With PBEsol+DMFT, we obtain for SnMo3Se8 (space group R-3) a largest local d moment surviving at long times in the paramagnet of 1.166 μB, a largest unscreened (instantaneous) d-shell local moment of 2.099 μB and a quasiparticle mass renormalization of 2.657.
With PBEsol+DMFT, we obtain for Co2CaAs2 (space group No. 164) a largest local d moment surviving at long times in the paramagnet of 0.247 μB, a largest unscreened (instantaneous) d-shell local moment of 1.447 μB and a quasiparticle mass renormalization of 1.445.
Calculations on ordered Zn0.5Cd0.5Cu2O3 (space group No. 25) with PBEsol+DMFT yield a largest local d moment surviving at long times in the paramagnet of 0.838 μB and a largest unscreened (instantaneous) d-shell local moment of 0.935 μB.
Calculations on TiTaNbIr (space group F-43m) with PBEsol+DMFT yield a largest local d moment surviving at long times in the paramagnet of 0.165 μB, a largest unscreened (instantaneous) d-shell local moment of 1.726 μB and a quasiparticle mass renormalization of 1.097.